{"compound": "ordered AlP0.5As0.5", "space_group": "No. 160", "system": "substitutional tin on the aluminum site (next to 3 As and 1 P), substituted fraction x = 1/16", "method": "PET-OMat-S (machine-learned potential)", "ΔE_sub [eV]": 1.32}
{"compound": "Ti", "space_group": "No. 225", "system": "(110) surface, 8.6 Å slab", "measured": "Ti (phase not stated): mean surface energy = 1.69 J/m² (at the melting point)", "method": "PBE", "remark": "doubtful: it includes the strain energy of another functional's geometry", "surface energy [J m⁻²]": 1.87}
{"compound": "ZrGeO4", "space_group": "I41/a", "system": "(001) surface, 7.9 Å film", "method": "HSE06@PBE", "calculated minimum direct energy gap [eV]": 5.842}
{"compound": "ordered Sn0.125Si0.375Ge0.5", "space_group": "No. 42", "method": "r2SCAN", "D_calc [g/cm^3]": 4.447, "mean nearest-neighbour (NN) spacing [Å]": 2.414, "length of lattice vector a [Å]": 8.052, "b-axis length [Å]": 8.062, "lattice constant c [Å]": 11.36, "average distance from Sn to its 4 nearest neighbors [Å]": 2.592}